Calculated properties

| compound | symmetry | method | remark | result |
|---|---|---|---|---|
| Mn3Ge5 | P-4n2 | r2SCAN | - | site magnetic moment (max.) 2.94 μB; saturation magnetisation μ_0M_s 0.00 T; absolute value of the spin polarization at EF 2 %; energy by which FM order is favored over the best competing order -123 meV per magnetic atom |
| Zn2Ru2O5 | P1, No. 1 | r2SCAN | the magnetic order is undecided | site magnetic moment (max.) 1.00 μB; saturation magnetisation μ_0M_s 0.01 T; absolute value of the spin polarization at EF 7 % |
| ZnTi2GeS6 | P-3m1, No. 164 | r²SCAN+rVV10 | - | site magnetic moment (max.) 0.53 μB; saturation magnetisation μ_0M_s 0.00 T; absolute value of the spin polarization at EF 0.00 %; energy by which FM order is favored over the best competing order -5 meV per magnetic atom |
| Ta8Fe16Zn3Ge5 | P4/mmm | r2SCAN | - | site magnetic moment (max.) 1.91 μB; saturation magnetisation μ_0M_s 0.00 T; absolute value of the spin polarization at EF 0.00 % |
| Y2CrCo3 | R-3m, No. 166 | PBEsol | the magnetic order is undecided | site magnetic moment (max.) 0.62 μB; saturation magnetisation μ_0M_s 0.00 T; absolute value of the spin polarization at EF 0.00 %; energy by which FM order is favored over the best competing order -2 meV per magnetic atom |
| Zn2Ni2O5 | Cmm2, No. 35 | r²SCAN+U | the magnetic order is undecided | site magnetic moment (max.) 1.61 μB; saturation magnetisation μ_0M_s 0.21 T; absolute value of the spin polarization at EF 41 %; energy by which FM order is favored over the best competing order -3 meV per magnetic atom |
| La2FeS4 | P2/c, No. 13 | r²SCAN+rVV10 | - | site magnetic moment (max.) 3.18 μB; saturation magnetisation μ_0M_s 0.00 T; energy by which FM order is favored over the best competing order -65 meV per magnetic atom |
| Li2GeIrO6 | Pnn2, No. 34 | HSE06 | - | site magnetic moment (max.) 1.11 μB; saturation magnetisation μ_0M_s 0.00 T; energy by which FM order is favored over the best competing order -39 meV per magnetic atom |